Calculated properties

Formula	Space group	Functional	Result
Cl6KSnTm	P312	r²SCAN+rVV10	Cl 3p orbital occupancy per atom 5.5; barycentre of the filled part of the Cl 3p band referenced to the valence band edge Ev -2.45 eV
GaNb5Si2	I4/mcm	r²SCAN	Nb 4d orbital occupancy per atom 4.3; band center ε_4d − EF of occupied Nb states -2.16 eV; Ga 4s orbital occupancy per atom 1.0; band center ε_4s − EF of occupied Ga states -7.24 eV; Ga 4p orbital occupancy per atom 2.3; band center ε_4p − EF of occupied Ga states -3.17 eV
AlIr2Sr2	C2/c	r²SCAN	Ir 5d orbital occupancy per atom 8.5; band center ε_5d − EF of occupied Ir states -2.09 eV; Al 3p orbital occupancy per atom 2.2; band center ε_3p − EF of occupied Al states -2.77 eV
Ga2NiZr	Cmcm	r²SCAN	Ga 4p orbital occupancy per atom 2.4; band center ε_4p − EF of occupied Ga states -3.77 eV
HMgPRa	P3m1	r²SCAN	P 3p orbital occupancy per atom 5.0; barycentre of the filled part of the P 3p band referenced to the valence band edge Ev -0.86 eV; H 1s orbital occupancy per atom 1.7; barycentre of the filled part of the H 1s band referenced to the valence band edge Ev -2.69 eV
AcAgSSe	R-3m	r²SCAN+rVV10	Ag 4d orbital occupancy per atom 9.9; barycentre of the filled part of the Ag 4d band referenced to the valence band edge Ev -3.14 eV; Ac 6d orbital occupancy per atom 1.8; Ac 5f orbital occupancy per atom 0.5; barycentre of the filled part of the Ac 5f band referenced to the valence band edge Ev -1.97 eV; Se 4p orbital occupancy per atom 4.8
K2Cu2Cl7	P-1	r²SCAN+rVV10	K 3p orbital occupancy per atom 6.0; barycentre of the filled part of the K 3p band referenced to the valence band edge Ev -11.69 eV; Cu 3d orbital occupancy per atom 9.3; barycentre of the filled part of the Cu 3d band referenced to the valence band edge Ev -2.43 eV; Cl 3p orbital occupancy per atom 5.5; barycentre of the filled part of the Cl 3p band referenced to the valence band edge Ev -1.91 eV
SrMgPd	Pnma	r²SCAN	Pd 4d orbital occupancy per atom 9.7; band center ε_4d − EF of occupied Pd states -2.93 eV
C6H13O3PSe	Cc	r²SCAN+rVV10	O 2p orbital occupancy per atom 4.6; barycentre of the filled part of the O 2p band referenced to the valence band edge Ev -3.75 eV; Se 4p orbital occupancy per atom 4.2; barycentre of the filled part of the Se 4p band referenced to the valence band edge Ev -1.65 eV
Be4Pt5Zn	P4/mmm	r²SCAN	Pt 5d orbital occupancy per atom 8.9; band center ε_5d − EF of occupied Pt states -4.28 eV; Zn 3d orbital occupancy per atom 10; band center ε_3d − EF of occupied Zn states -7.56 eV
BaCu3Si	P4/nmm	r²SCAN	Ba 5p orbital occupancy per atom 6.0; band center ε_5p − EF of occupied Ba states -13.60 eV; Cu 3d orbital occupancy per atom 9.8; band center ε_3d − EF of occupied Cu states -3.28 eV; Si 3p orbital occupancy per atom 3.7; band center ε_3p − EF of occupied Si states -3.27 eV
Br8K3NiRb3	R-3m	r²SCAN+U+rVV10	Rb 4p orbital occupancy per atom 6.0; barycentre of the filled part of the Rb 4p band referenced to the valence band edge Ev -9.13 eV; K 3p orbital occupancy per atom 6.0; barycentre of the filled part of the K 3p band referenced to the valence band edge Ev -11.79 eV; Ni 3d orbital occupancy per atom 8.3; barycentre of the filled part of the Ni 3d band referenced to the valence band edge Ev -3.02 eV
CsOSe2U	P2_1/m	r²SCAN+rVV10	O 2p orbital occupancy per atom 4.4; barycentre of the filled part of the O 2p band referenced to the valence band edge Ev -3.71 eV; Se 4p orbital occupancy per atom 4.5; barycentre of the filled part of the Se 4p band referenced to the valence band edge Ev -1.72 eV
AtBaHO	Pnma	r²SCAN+rVV10	Ba 5p orbital occupancy per atom 5.9; barycentre of the filled part of the Ba 5p band referenced to the valence band edge Ev -11.18 eV; O 2p orbital occupancy per atom 5.3; barycentre of the filled part of the O 2p band referenced to the valence band edge Ev -2.47 eV; H 1s orbital occupancy per atom 0.3; barycentre of the filled part of the H 1s band referenced to the valence band edge Ev -5.12 eV
Ag2F9Rb3	P-3m1	r²SCAN	Rb 4p orbital occupancy per atom 6.0; barycentre of the filled part of the Rb 4p band referenced to the valence band edge Ev -7.59 eV; Ag 4d orbital occupancy per atom 8.9; barycentre of the filled part of the Ag 4d band referenced to the valence band edge Ev -3.46 eV; F 2p orbital occupancy per atom 5.6; barycentre of the filled part of the F 2p band referenced to the valence band edge Ev -2.21 eV
CuNiVZn	P4mm	r²SCAN	Zn 3d orbital occupancy per atom 10; band center ε_3d − EF of occupied Zn states -7.71 eV
ISb2Te	R-3m	r²SCAN+rVV10	Sb 5s orbital occupancy per atom 1.9; barycentre of the filled part of the Sb 5s band referenced to the valence band edge Ev -9.10 eV; Sb 5p orbital occupancy per atom 2.9; Te 5s orbital occupancy per atom 1.9; barycentre of the filled part of the Te 5s band referenced to the valence band edge Ev -11.81 eV; Te 5p orbital occupancy per atom 4.2
AlCuRhZr	F-43m	r²SCAN	Al 3p orbital occupancy per atom 2.5; band center ε_3p − EF of occupied Al states -3.13 eV
Rb2CaCd2S4	C2/m	r²SCAN+rVV10	Rb 4p orbital occupancy per atom 6.0; barycentre of the filled part of the Rb 4p band referenced to the valence band edge Ev -10.43 eV; Cd 4d orbital occupancy per atom 10; barycentre of the filled part of the Cd 4d band referenced to the valence band edge Ev -7.93 eV; S 3p orbital occupancy per atom 5.3; barycentre of the filled part of the S 3p band referenced to the valence band edge Ev -1.62 eV
CuGa3P2Se2	P-4m2	r²SCAN	Cu 3d orbital occupancy per atom 9.8; barycentre of the filled part of the Cu 3d band referenced to the valence band edge Ev -1.84 eV; Ga 4s orbital occupancy per atom 1.0; barycentre of the filled part of the Ga 4s band referenced to the valence band edge Ev -7.93 eV; Ga 4p orbital occupancy per atom 1.8; P 3p orbital occupancy per atom 3.7
C10H11N3O4	P-1	r²SCAN+rVV10	C 2p orbital occupancy per atom 2.6; barycentre of the filled part of the C 2p band referenced to the valence band edge Ev -5.13 eV; H 1s orbital occupancy per atom 0.6; barycentre of the filled part of the H 1s band referenced to the valence band edge Ev -5.99 eV; O 2p orbital occupancy per atom 4.7; barycentre of the filled part of the O 2p band referenced to the valence band edge Ev -3.29 eV
Li8Mn4O11	P1	r²SCAN+U	Mn 3d orbital occupancy per atom 4.9; barycentre of the filled part of the Mn 3d band referenced to the valence band edge Ev -3.84 eV; O 2p orbital occupancy per atom 5.2; barycentre of the filled part of the O 2p band referenced to the valence band edge Ev -3.02 eV
Ni5CrO4(BO3)2	Pmc21	r²SCAN+U	O 2p orbital occupancy per atom 5.1; band center ε_2p − EF of occupied O states -4.12 eV
HoMn2Si2	I4/mmm	r²SCAN	Ho 5d orbital occupancy per atom 2.3; band center ε_5d − EF of occupied Ho states -2.79 eV; Mn 3d orbital occupancy per atom 5.9; band center ε_3d − EF of occupied Mn states -2.16 eV; Si 3p orbital occupancy per atom 3.1; band center ε_3p − EF of occupied Si states -3.36 eV
C24H38N6O4P2PdS4	P-1	r²SCAN+rVV10	C 2p orbital occupancy per atom 2.8; barycentre of the filled part of the C 2p band referenced to the valence band edge Ev -5.20 eV; P 3p orbital occupancy per atom 1.4; barycentre of the filled part of the P 3p band referenced to the valence band edge Ev -6.97 eV; O 2p orbital occupancy per atom 4.6; barycentre of the filled part of the O 2p band referenced to the valence band edge Ev -4.98 eV
AuCuGa	P4_2/mmc	r²SCAN	Ga 4p orbital occupancy per atom 2.3; band center ε_4p − EF of occupied Ga states -3.67 eV
O4SbV	Pnna	r²SCAN	V 3d orbital occupancy per atom 2.9; barycentre of the filled part of the V 3d band referenced to the valence band edge Ev -4.23 eV; Sb 5s orbital occupancy per atom 1.6; barycentre of the filled part of the Sb 5s band referenced to the valence band edge Ev -6.18 eV; Sb 5p orbital occupancy per atom 1.4; barycentre of the filled part of the Sb 5p band referenced to the valence band edge Ev -4.03 eV
MgSeO3	Pnma	r²SCAN	Se 4p orbital occupancy per atom 2.1; barycentre of the filled part of the Se 4p band referenced to the valence band edge Ev -4.64 eV; O 2p orbital occupancy per atom 5.1; barycentre of the filled part of the O 2p band referenced to the valence band edge Ev -2.51 eV
As4La2Ni3Pt	P-4m2	r²SCAN	La 5d orbital occupancy per atom 2.3; La 4f orbital occupancy per atom 0.2; band center ε_4f − EF of occupied La states -2.10 eV; Ni 3d orbital occupancy per atom 8.9; band center ε_3d − EF of occupied Ni states -2.10 eV; Pt 5d orbital occupancy per atom 8.9
Se7Y4	P-42m	r²SCAN	Y 4d orbital occupancy per atom 1.8; Se 4p orbital occupancy per atom 4.6; band center ε_4p − EF of occupied Se states -3.60 eV
Sr6PS2Br3	C2/m	r²SCAN+rVV10	P 3p orbital occupancy per atom 4.9; band center ε_3p − EF of occupied P states -2.95 eV; S 3p orbital occupancy per atom 5.4; band center ε_3p − EF of occupied S states -4.82 eV; Br 4p orbital occupancy per atom 5.7; band center ε_4p − EF of occupied Br states -6.96 eV
As3Pd5Sr2	Ibam	r²SCAN	Pd 4d orbital occupancy per atom 9.4; band center ε_4d − EF of occupied Pd states -3.11 eV; As 4s orbital occupancy per atom 1.7; band center ε_4s − EF of occupied As states -11.48 eV; As 4p orbital occupancy per atom 3.8; band center ε_4p − EF of occupied As states -3.71 eV